DFT results

formation of [Cu(C₂H₄NO₂)(H₂O)₄]⁺ from [Cu(H₂O)₆]²⁺ and C₂H₄NO₂⁻ with release of 2 H₂O in aqueous solution, ligand, in any protonation state: glycinate; PBE0-D3(BJ)/SMD//B3LYP-D4 with 12 explicit outer waters (remark: the same calculation in ωB97M-V/SMD missed its lab check; the method's mean absolute error on like measurements is 2.2 log units); log10 K_assoc at T = 25 °C 11.9